First-principles data

Sb3Se2 [R-3m], neutral Sb self-interstitial, supercell of 35 atoms, under antimony-rich conditions by optB86b-vdW (remark: doubtful: it includes the strain energy of another functional's geometry) => E_f 1.01 eV
Ti2NbGe2 [P4/mbm], neutral Nb antisite on the Ti site, 40-atom host supercell, chemical potentials taken from the elemental phases by DFT-PBEsol => E_f 0.32 eV
Sr2Pd5P2 [P4/mmm], neutral Sr-site vacancy (16-fold site), 36-atom host supercell, chemical potentials taken from the elemental phases by r2SCAN+D3(BJ)-ATM (remark: doubtful) => E_f 3.78 eV
Sr3HfAl2O9 [P-3m1], neutral Sr vacancy (site 2 of 2), 45-atom cell, from the pure elements by DFT-PBEsol => E_f 9.11 eV
Sb2S3, neutral Sb-site vacancy (site 2 of 2) in a sheet, supercell of 30 atoms, under sulfur-rich conditions by DFT (r2SCAN) => E_f 1.36 eV
Ca6NbO8 [Fm-3m], neutral O-site vacancy (5-fold site), 30-atom host supercell, chemical potentials taken from the elemental phases by DFT-PBEsol => E_f 6.59 eV
MgAg8Sn2 [P-1], neutral interstitial C, 33-atom host supercell, chemical potentials taken from the elemental phases by DFT (LDA) (remark: doubtful: it includes the strain energy of another functional's geometry) => E_f 3.54 eV
In6Se3S2 [C2/m], neutral S-site vacancy, 33-atom host supercell, chemical potentials taken from the elemental phases by DFT-PBEsol => E_f 1.51 eV
MgCd6ZnSe8 [P-42m], neutral Cd-site vacancy (site 1 of 3), 32-atom host supercell, chemical potentials taken from the elemental phases by DFT (LDA) (remark: doubtful: it includes the strain energy of another functional's geometry) => E_f 3.66 eV
In2Ga4P5Sb [Cm], neutral In-site vacancy (next to 4 P), 36-atom host supercell, chemical potentials taken from the elemental phases by PET-OMat-S (machine-learned potential) => E_f 3.39 eV
MgHfO3 [R-3], neutral Mg antisite on the Hf site, 70-atom host supercell, chemical potentials taken from the elemental phases by r2SCAN+D3(BJ)-ATM => E_f 8.16 eV
Y3Te2S2 [P-1], neutral Y-site vacancy (next to 4 S and 2 Te), 35-atom host supercell, chemical potentials taken from the elemental phases by PET-OMat-S (machine-learned potential) => E_f 2.19 eV